Calculated properties

A C atom (in C7H11NZr; bonded to H, 2 C and Zr; one of 5 alike) of the adsorbed product of the step O-H* + O-Zr(C5H5)(NMe2)2* → (O)2Zr(C5H5)(NMe2)* + HNMe2 (earlier: ZrCp(NMe2)3 binds at O-H and loses NMe2 as HNMe2) on hydroxylated monoclinic HfO2(-111), with 2.3 terminal OH and 2.3 bridging OH per nm² (coverage 0.76 per nm²) was studied in r2SCAN+rVV10 (remark: the product may have lower forms), where its bonded C–H distance equals 1.08 angstrom, its length of the shortest carbon–carbon bond equals 1.41 angstrom, its largest bond length d(C–C) equals 1.42 angstrom, its bonded C–Zr distance equals 2.57 angstrom and its vertical distance above the highest heavy atom of the adsorbate-free surface equals 2.1 angstrom.
Y at the Σ7 (21-30)[0001] symmetric tilt grain boundary in hcp Ru (substituting for Ru 1.1 Å from the boundary plane, one solute atom per 0.61 nm²) was studied in r2SCAN (remark: this method missed its lab check), where its segregation energy from substitutional solution in bulk ruthenium (negative when the solute is bound) equals -1.85 eV.
Within HSE06, Cl on O's site next to Ta on Zr's site in monoclinic ZrO2 (P21/c) (charge 0, spin 1, on the O site with 3 Zr at a mean 2.09 Å, about C1 symmetry, nucleus: Zr with 7 O at 2.05 to 2.28 Å, 3.19 Å from the atom with the most spin) is found to have an integrated spin magnetization in the atom's Voronoi volume of 0.058 electrons, a s-orbital spin population in the atom's PAW sphere of 0.005 electrons, an integrated d spin density inside the atomic PAW sphere of 0.039 electrons and a f-projected spin magnetization within the atom's PAW sphere of 0.001 electrons.
CHCCHCCHO_ads on rhodium (100) was studied in optB88-vdW//rev-vdW-DF2 (remark: the same calculation in rev-vdW-DF2 missed its lab check), where its ΔE_form with CH₄, H₂O and H₂ gases as the energy reference equals 4.77 eV.
An ordered monolayer of the alkyne C10H18 (Ge-H* + R-C≡CH → Ge-CH=CHR*, R = octyl) on H–Ge(111) (one H on each surface Ge) was studied in BEEF-vdW on rev-vdW-DF2 geometries (remark: this kind of calculation missed its lab check), where its more stable of the coverages 3.61 and 4.81 by energy per molecule equals 4.81 molecules/nm².
Interstitial As in C (Fd-3m) (charge +2, 1 unpaired electron) was studied in HSE06 (partly with r2SCAN force constants) + T-matrix (remark: not checked against measurements; leaves out scattering by the defect's spin or reorientation; from a small supercell, whose images affect the defect strongly), where its lowest resonance frequency in phonon scattering from the phase shifts, including broad resonances equals 6.5 THz.
The reaction B2H6(g) → BH3* + BH3(g) (dissociative adsorption) at two neighbouring rebonded atoms at a step's foot (bare Ge and bare Ge) on otherwise H-saturated Si(001)(2×1) containing rebonded SB steps (surface supercell of 4.73 nm²) was studied in r2SCAN+rVV10, where its new B-Ge bond length in the product equals 2.13 angstrom.
Within HSE06, a defect pair of an Al-on-Zr substitution and a Ta-on-Hf substitution (AlZr–TaHf) in ordered Hf₀.₅Zr₀.₅O₂ (Pc) (polar orthorhombic phase, Hf and Zr in alternate (001) planes, charge +1, spin 1/2, about C1 symmetry, nucleus: Zr with 7 O at 2.04 to 2.48 Å, 2.48 Å from the atom with the most spin) (remark: not checked against measurements; a lower, rearranged state exists) is found to have a ⁹¹Zr nuclear quadrupole coupling constant (NQCC) of -38.7 MHz and a quadrupolar asymmetry parameter ηQ of 0.54.
An O atom (bonded to 1 In and 3 Zn; 3.58 Å from the defect) at interstitial H (charge +1; as a hydroxyl; nearest metals Zn at 2.4 Å, Zn at 2.5 Å, Zn at 2.6 Å, Ga at 2.9 Å and Zn at 3.2 Å) in amorphous indium gallium zinc oxide with an atomic ratio of In:Ga:Zn = 2:1:3 was studied in r2SCAN (remark: such values missed their lab check; a learned potential made the glass; includes a lasting rearrangement of the glass), where its ¹⁷O NMR quadrupolar coupling parameter C_Q equals -1.84 MHz and its ηQ equals 0.71.
Within rev-vdW-DF2, the reaction CHNH* → HCN* + H* on Al-terminated NiAl(100) (remark: not checked against measurements) is found to have a ΔE_rxn (species adsorbed separately) of 0.39 eV.
Within PBE0-D3(BJ)//ωB97X-D3(BJ), the gas-phase reaction Mo(N(CH3)2)4 + Si(OH)(NH2)3 → Mo(OSi(NH2)3)(N(CH3)2)3 + HN(CH3)2 (second reactant: a molecular model of a silanol on nitride; surface modeled: silicon nitride) (remark: not checked against measurements) is found to have a Δ‡H at 298 K (singlet PES, referenced to separated reactants) of -11.9 kJ/mol.
Within RPBE, Se migration along the Σ5 (210)[001] symmetric tilt grain boundary in fcc Ag (remark: the same calculation in r2SCAN missed its lab check) is found to have an Ea along [001], with any defect formation energy included of 0.62 eV and an Ea along [1-20], with any defect formation energy included of 0.61 eV.
Within PBEsol ΔSCF on r2SCAN+rVV10 geometries, an F atom (in C4F6; bonded to C; F-C 1.37 Å; one of 3 alike) of reacted hexafluorobutadiene (turned into C5H3F6 (with CH3 from the slab, on Si)) on α-cristobalite SiO₂(101) slab with 4.9 Si-bound CH₃ per nm² of surface (θ = 0.61 nm⁻²) (remark: not checked against measurements; other products may be lower) is found to have a core-level F 1s binding-energy shift relative to F bonded to C in gaseous C₄F₆, a mean over 6 such atoms of -2.39 eV.
An O atom (bonded to 1 Ga and 3 Zn; 3.23 Å from the defect) at interstitial H (charge +1; as a hydroxyl; nearest metals Zn at 2.2 Å, Zn at 2.6 Å, Ga at 2.7 Å, Ga at 2.8 Å and In at 2.9 Å) in amorphous indium gallium zinc oxide with an atomic ratio of In:Ga:Zn = 1:2:1 was studied in r2SCAN (remark: not checked against measurements; a learned potential made the glass; without the cell's charged background, about 0.2 eV higher per unit of positive charge; with the core hole its sign may differ), where its O 1s BE shift (initial state only) vs. mean O BE of the defect-free film equals 0.54 eV and its O 1s binding energy shift without final-state effects, relative to the same atom in the absence of the defect equals 0.15 eV.
Within rev-vdW-DF2, Co(iPr-dad)2 adsorbed on Si-terminated CoSi2(111) precovered with 16.1 Si per nm² (1.49 nm² cell, iPr-dad: 1,4-diisopropyl-1,4-diazabutadiene) is found to have a net Bader charge of the adsorbate of -0.17 e, an adsorbate-induced work function change of -1.46 eV and a highest harmonic vibrational frequency of the adsorbate of 3106 1/cm.
An ordered monolayer of the alkyne C12H5F17 (R-C≡CH → RCC* + ½ H2, R = 1H,1H,2H,2H-perfluorodecyl) on bare Ta(110) (2.61 molecules per nm², 1 per cell) was studied in rev-vdW-DF2 (remark: this kind of calculation missed its lab check; such tilts were far too large), where its chain tilt angle from the surface normal equals 46 degrees.
Within r2SCAN, an O atom (bonded to 3 Ga; 3.72 Å from the defect) at an O vacancy holding one H (charge +1; as H on metal; the missing O was bonded to 3 Ga; nearest metals Ga at 1.9 Å, Ga at 2.1 Å, Ga at 2.4 Å, Ga at 3.4 Å and Ga at 3.6 Å) in amorphous In-Ga oxide (In:Ga = 1:5) (remark: not checked against measurements; a learned potential made the glass; includes a lasting rearrangement of the glass; without the cell's charged background, about 0.2 eV higher per unit of positive charge; with the core hole its sign may differ) is found to have an O 1s BE shift (initial state only) vs. mean O BE of the defect-free film of 0.47 eV and an O 1s binding energy shift without final-state effects, relative to the same atom in the absence of the defect of -0.14 eV.
Within r2SCAN with semicore states, the 21 Ga atoms in amorphous indium gallium zinc oxide with an atomic ratio of In:Ga:Zn = 1:3:6 (defect-free, melt-quenched sample 7) (remark: such values missed their lab check; a learned potential made the glass) is found to have an avg. ⁷¹Ga QCC magnitude (C_Q, all sites) of 15.5 MHz and a mean absolute value of C_Q (eQV_zz/h) for ⁷¹Ga in the 20 GaO4 units of 15.8 MHz.
A defect pair of a Si antisite on the N site and a H interstitial defect (Si_N–Hᵢ) in beta-silicon nitride (N site, CN = 3 (Si), d_avg = 1.74 Å, M = 1 μB (q = -1), 0 μB (q = -2), metastable at q = -1) was studied in HSE06 (remark: one charge is never the lowest (negative U); the pair isn't bound at some charges; such barriers missed their lab check, and real ones can be far lower), where its height of the crossing point above the initial-state minimum in the configuration coordinate diagram, electron capture at q = -1 equals 0.16 eV, its Marcus barrier for conduction-band electron capture by the -1 charge state equals 0.27 eV and its Marcus barrier for hole capture in charge state -2 equals 0.93 eV.
Within transition-state theory on rev-vdW-DF2//r2SCAN+rVV10, the ligand transfer O* + CH3COCl → O-CO(CH3)* + Cl*, which hands Cl to a top Mo atom (originally bonded to 6 O) on clean α-MoO₃(010) surface (cell area 1.29 nm²) (remark: not checked against measurements; the slab may be too thin) is found to have a lg(r/s⁻¹) per free surface site at 150 °C, starting from the gas at a pressure of 1 Torr of -11.5, a lg(r/s⁻¹) per free surface site at 250 °C, starting from the gas at a pressure of 1 Torr of -9.1, a lg(r/s⁻¹) per free surface site at 350 °C, starting from the gas at a pressure of 1 Torr of -7.5, a log10 of the rate constant (s⁻¹) from the adsorbed state at 150 °C of -2.6, a log10 of the rate constant (s⁻¹) from the adsorbed state at 250 °C of 0.2 and a log10 of the rate constant (s⁻¹) from the adsorbed state at 350 °C of 2.1.
Within r2SCAN, an O atom (bonded to 2 In and 1 Ga; 3.52 Å from the defect) at interstitial H (charge +1; as a hydroxyl; nearest metals Zn at 2.2 Å, In at 2.4 Å, In at 2.6 Å, Ga at 2.6 Å and In at 2.9 Å) in amorphous indium gallium zinc oxide with an atomic ratio of In:Ga:Zn = 3:1:1 (remark: not checked against measurements; a learned potential made the glass; without the cell's charged background, about 0.2 eV higher per unit of positive charge; with the core hole its sign may differ) is found to have an O 1s BE shift (initial state only) vs. mean O BE of the defect-free film of 0.14 eV and an O 1s binding energy shift without final-state effects, relative to the same atom in the absence of the defect of 0.32 eV.
Within CCSD(T)//PBE0-D3(BJ), the gas-phase reaction RhF3 + NH3 → RhF2(NH2) + HF (remark: not checked against measurements; a ground state's spin is unsure; the program warned about an electronic state; a large T1 diagnostic) is found to have a reaction enthalpy ΔHr at T = 298 K of -64.5 kJ/mol.
Within rev-vdW-DF2, a parallel bilayer of MgI2 in AbC AbC stacking (sites lettered from the bottom, anions in capitals) (remark: not checked against measurements) is found to have a valence band edge referenced to the upper vacuum level of -6.530 eV and a CB edge position vs. top vacuum level of -2.966 eV.
A defect pair of a F-on-C substitution and a Ti-on-Si substitution (FC–TiSi) in 4H-silicon carbide (4H polytype, charge +3, on the C site with 4 Si at 1.88 to 1.90 Å and the Si site with 4 C at 1.88 to 1.89 Å, atom: F with 3 Si at 1.92 to 2.36 Å and 1 Ti at 2.02 Å, part of the defect) was studied in r2SCAN, where its net Bader charge on F in the ground state equals -0.89 e.
Ar migration by the interstitial mechanism in MgO (Fm-3m) (path: the lowest for long-range travel, charge 0) was studied in r2SCAN (remark: not checked against measurements), where its migration energy barrier equals 0.49 eV.
an O vacancy near the interface of HfSiO4 on Si(001) (7.1 Å into the amorphous HfSiO4 from interface 1, the upper (001) face of Si against HfSiO4, total charge +1, reaction: H in the O vacancy → the vacancy + H on a nearby anion) was studied in r2SCAN (remark: one path at one site in one model; the products have a lower arrangement; only H's modes are counted; not checked against measurements), where its zero-point energy correction to the forward activation energy, with hydrogen equals -0.107 eV, its zero-point energy correction to the forward activation energy, with deuterium equals -0.076 eV, its zero-point energy correction to the reverse barrier for hydrogen equals -0.169 eV, its change in reverse barrier height due to zero-point energy, D case equals -0.120 eV, its change in reaction energy due to zero-point energy, for hydrogen equals 0.062 eV and its zero-point vibrational energy (ZPVE) correction to the energy of reaction, deuterium case equals 0.044 eV.
Within HSE06, N on O's site next to Zr on Al's site in α-Al2O3 (R-3c) (charge -1, spin 1/2, about C1 symmetry, nucleus: Zr with 1 N at 2.06 Å and 5 O at 2.07 to 2.22 Å, part of the defect and with the most spin) (remark: hardly checked against measurements for such a metal; much of the isotropic part may be the PAW potential's error; the isotropic part is numerically unsure by about 3 MHz; the orbital term is left out, and may be large; the isotropic part lacks core polarization) is found to have a ⁹¹Zr principal hyperfine coupling constant of smallest magnitude of 104 MHz, an intermediate-magnitude principal value of the ⁹¹Zr hyperfine tensor of 117 MHz and a zirconium-91 principal hyperfine coupling (largest in magnitude) of 190 MHz.
an added Ni atom in a-AlN (defect charge 0, ensemble average over cells) was studied in DD-PBE0 on r2SCAN geometries (remark: not checked against measurements; a learned potential made the glass; an electronic state is unsure; a lower path may be missing), where its Em for migration 10 Å away from the lowest-energy site equals 2.70 eV.
InAlP₂ (P-4m2) with 3.12% Se substitution for P (6.8×10²⁰ cm⁻³) (ordered alloy, neutral dopants in a periodic supercell, undoped r2SCAN lattice parameters, without SOC) was studied in r2SCAN (remark: not checked against measurements), where its ratio of free-electron concentration to dopant concentration equals 1.
the gas-phase dissociative electron attachment e⁻ + PdF(acac) → PdF + acac⁻ (acac: acetylacetonato) was studied in B2GP-PLYP-D3(BJ)//ωB97X-D3(BJ) (remark: not checked against measurements), where its thermochemical threshold at 0 K equals 0.05 eV.
Within binary-encounter-Bethe (BEB) theory on Hartree-Fock orbitals with an ωB97M-V threshold, gaseous Ni(EtCp) (name: (ethylcyclopentadienyl)nickel) (remark: not checked against measurements) is found to have an ionization rate constant Kiz for Maxwellian electrons at Te = 2 eV of 1.2e-15 m³/s and an ionization rate constant Kiz for Maxwellian electrons at Te = 3 eV of 6.1e-15 m³/s.
Interstitial Co in 1T-HfS2 (P-3m1) was studied in HSE06 (remark: a lower state may be missing; this method missed its lab check on levels), where its emission FWHM at 300 K for hole capture in charge state +1 equals 0.37 eV.